| formula | symmetry | case | theory | remark | specific surface energy [J m-2] |
|---|---|---|---|---|---|
| full-Heusler Fe2TaAl (100) | Fm-3m, No. 225 | no spin | r2SCAN | may be polar | 3.84 |
| PaPtAl | F-43m | (111) surface | r2SCAN | - | 1.54 |
| Ge3Te2O12 | P-6 | (10-10) surface | r2SCAN | may be polar | 1.06 |
| monoclinic ZnH(OH) | P2_1, No. 4 | (100) surface plane | r²SCAN+rVV10 | - | 0.52 |
| monoclinic Sc6Ta2C7 (221) | C2/m, No. 12 | - | r2SCAN | - | 1.44 |
| rhombohedral Ba3Sc4O9 (01-12) | R-3, No. 148 | - | r²SCAN+rVV10 | - | 1.12 |
| orthorhombic IrAsSe (010) | Pca2_1, No. 29 | - | r²SCAN+rVV10 | - | 1.25 |
| monoclinic Cu5InSi2Se8 (001) | C2, No. 5 | - | r2SCAN | - | 0.36 |